Computed values

Ta$_{6}$MnCoC$_{8}$ in #12, -1% equibiaxial strain in (100) | PBEsol | longest Co–X distance (X = first-shell neighbor) 2.067 Å | strain component in the direction normal to (100) 0.946 %
CoNiPAs in Pmm2, at 4 GPa | r2SCAN | longest Co–X distance (X = first-shell neighbor) 2.557 Å | relative change in volume ΔV/V$_{0}$ -2.133 %
NiCoB$_{2}$ in #11, ε_[100] = -1%, uniaxial | PBEsol | longest Co–X distance (X = first-shell neighbor) 2.135 Å | mean transverse strain ε$_{trans}$ 0.334 %
Ir$_{2}$Co$_{3}$ in #71, -2.25% equibiaxial strain in (001) | PBE | longest Co–X distance (X = first-shell neighbor) 2.841 Å | strain component in the direction normal to (001) 1.974 %